Simulation summary

Au6Ag5Sn, (010) film, about 9 Å thick ({11-20} on the underlying hexagonal axes), with Pd for the outermost Ag; PBEsol; vacuum work function: 5.0 eV
Pd2AsTe in P-6m2, (11-20) surface, 4.0 Å film; r²SCAN; vacuum work function: 4.7 eV
WSeTe, Ga substituting for W in a sheet, 12.5% Ga; HSE06 (remark: doubtful); vacuum work function: 5.2 eV
B1 Ir1 N1 Sr1 (100) surface in P4/nmm, film thickness 16.9 Å; PBEsol; vacuum work function: 3.8 eV
CaCu4Zn2 in I4/mmm, (101) surface, 7.8 Å film; HSE12s; vacuum work function: 4.2 eV
P4 Sb1 Y5 (11-20) surface in R-3m, film thickness 8.0 Å; r²SCAN; vacuum work function: 3.8 eV
Mo1 Rh1 Zr6 (100) surface in I4/mmm, film thickness 7.0 Å; HSE06; vacuum work function: 3.9 eV
Bi1 P1 Ti2 (11-20) surface in P63/mmc, film thickness 5.4 Å; r2SCAN+SOC; vacuum work function: 4.3 eV
SrPtIn in P213, (001) surface, 14.0 Å film; vdW-DF3-opt1; vacuum work function: 3.8 eV
Bi4 Pt3 Te2 (10-10) surface in P31m, film thickness 12.2 Å; HSE06; vacuum work function: 4.8 eV
Hf2 Ir1 Mn1 (110) surface in P4/mmm, film thickness 11.2 Å; BEEF-vdW; vacuum work function: 4.4 eV
NbVS5 in P21/m, sheet, 2 layers; rVV10; vacuum work function: 5.0 eV
HfIrAl2 in Cmcm, (010) surface, 14.3 Å film; PBEsol; vacuum work function: 3.7 eV
P1 Pd1 Sc1 (001) surface in Pnma, film thickness 7.4 Å; TASK; vacuum work function: 2.3 eV
Hf1 N2 Nb1 (110) surface in Pbcm, film thickness 8.0 Å; r2SCAN+SOC; vacuum work function: 3.6 eV
Ba1 Ga3 Ni1 (100) surface in I4mm, film thickness 4.4 Å; r²SCAN; vacuum work function: 3.0 eV
YFeSi in P4/nmm, (100) surface, 12.0 Å film; rev-vdW-DF2; vacuum work function: 3.8 eV
Ba2 Ga1 Se1 (001) surface in Cmcm, film thickness 9.0 Å; SG4; vacuum work function: 2.1 eV
Pd4Au in Immm, (001) surface, 13.9 Å film; PBEsol; vacuum work function: 5.0 eV
Co3 Mo2 Si4 (010) surface in Imm2, film thickness 17.3 Å; r²SCAN; vacuum work function: 4.6 eV
Co1 Ru1 Si2 Ti2 (010) surface in Pmn21, film thickness 12.2 Å; HISS; vacuum work function: 4.9 eV
In1 Mg3 Pd2 (110) surface in P4/mmm, film thickness 8.7 Å; vdW-DF3-opt1; vacuum work function: 4.2 eV
Cu1 Ga1 Pt4 (100) surface in C2/m, film thickness 22.0 Å; r2SCAN+SOC; vacuum work function: 5.6 eV
In3 Mg4 (0001) surface in P63/m, film thickness 7.9 Å; HISS; vacuum work function: 3.9 eV